Computed values

cubic GaN(110)/half-Heusler LiZnP(110) interface | r²SCAN+rVV10 with HSE06 band edges | valence band lineup (film measured from the substrate): -1.75 eV | conduction band lineup (film measured from the substrate): -0.60 eV
amorphous SrO on GaN | r²SCAN with hybrid band edges (remark: a learned potential made the glass) | valence band lineup (semiconductor measured from the insulator): 0.114 eV
Ge/AlAs$_{1-x}$P$_{x}$ (x = 0.375) interface, (110) orientation, at the in-plane lattice constant of GaAs$_{0.9375}$P$_{0.0625}$ | HSE06 with spin–orbit coupling | valence band lineup (first layer measured from the second layer): 1.410 eV | calculated band gap E$_{g}$ of the first layer: 0.699 eV | calculated band gap E$_{g}$ of the second layer: 1.998 eV
Si→Se substitution at the NiSi$_{2}$(110)/Si(110) junction interface, 0.8×10¹⁴ cm⁻² | DFT-r2SCAN (remark: an idealized interface; this method failed its lab check) | E$_{seg}$ (from bulk Si): -1.11 eV | segregation energy E$_{seg}$ from the NiSi$_{2}$ interior: -1.19 eV | Schottky barrier height change for electrons relative to the clean interface: -0.06 eV
In$_{0.5}$Al$_{0.5}$As/In$_{0.5}$Ga$_{0.5}$As(001) heterojunction with an interfacial Bi_As defect, 1.44×10¹⁴ cm⁻² | DFT-r2SCAN | segregation energy E$_{seg}$ from the In$_{0.5}$Ga$_{0.5}$As interior: 0.01 eV | segregation energy E$_{seg}$ from the In$_{0.5}$Al$_{0.5}$As interior: -0.18 eV | partition energy in In$_{0.5}$Al$_{0.5}$As relative to In$_{0.5}$Ga$_{0.5}$As: 0.19 eV | shift in band alignment of In$_{0.5}$Al$_{0.5}$As with respect to In$_{0.5}$Ga$_{0.5}$As: 0.00 eV
InP$_{1-x}$Sb$_{x}$ (x = 0.3125)/AlSb interface, (001) orientation, at the in-plane lattice constant of InAs$_{0.8125}$Sb$_{0.1875}$ | HSE06 with spin–orbit coupling | valence band lineup (first layer measured from the second layer): 0.004 eV | calculated band gap E$_{g}$ of the second layer: 1.536 eV
tetragonal Ba$_{2}$OTe(001)/HfO$_{2}$(001) (Pbca) | r²SCAN+rVV10 | interfacial work of separation: 0.60 J m-2 | minimum distance across the interface d$_{min}$: 2.74 angstrom | interfacial dipole energy: -0.90 eV
Sn in place of Si at the interface of MoSi2(110) on Si(111), 1.95×10¹⁴ per cm² | DFT-r2SCAN (remark: a nearly equal site gives another shift; the contact is strongly strained; an idealized interface; this method failed its lab check) | total energy with the impurity replacing Si in the interior of Si minus that with it at the main interface site: 0.49 eV | relative energy ΔE (Si site, Si atomic layer 6, main interface site = 0): 0.46 eV | relative energy (Si site in the 3rd Si atomic layer vs. main interface site): 0.36 eV | ΔE vs. main interface site (Si site, atomic layer 1 of Si): 0.40 eV | ΔE vs. main interface site (Si site, MoSi$_{2}$ atomic layer 1): 0.00 eV | site energy when replacing silicon in the interior of MoSi$_{2}$, with the main interface site taken as zero: 2.28 eV